At the PET-MAD level, CrHfSi(210) (space group Pnma) shows an adsorption energy of intact NH3 from a machine-learned potential, with geometries optimized by the same potential of -1.49 eV.
At the PET-MAD level, the (110) surface of Co2VAl (space group Fm-3m) shows an adsorption energy of intact NH3 from a machine-learned potential, with geometries optimized by the same potential of -0.82 eV.